Calculated properties

dimerized Ge(100)-(2×1) with one OH at the same end of every dimer in the row and one H at the opposite end, etch step (*Ge)2(*GeH)Ge(OH) + HCl(g) → (*Ge)(*GeH)GeCl(OH) + *GeH (HCl breaking the Ge-Ge back bond), at the Ge initially bonded to O at 1.80 Å and to Ge at 2.44, 2.45 and 2.52 Å, breaking its 2.45 Å bond, 1.28 nm² cell
functional: HSE06-D3(BJ)//r2SCAN+rVV10
remark: r2SCAN+rVV10 missed its lab check on barriers; a higher saddle may lie on the way; a lower path may exist; the saddle covers only a later part of the step; the saddle covers only part of the step
backward barrier: 1.70 eV

GaN(10-10), with one NH2 on each top Ga and one H on each top N, reaction NH2* + H2S → SH* + NH3 (surface group's replacement), 0.99 nm² cell
functional: HSE06-D3(BJ)//r2SCAN+rVV10
remark: not checked against measurements; a higher saddle may lie on the way; the saddle covers only a later part of the step; the saddle covers only part of the step
energy barrier of the reverse surface reaction, from adsorbed products: 1.32 eV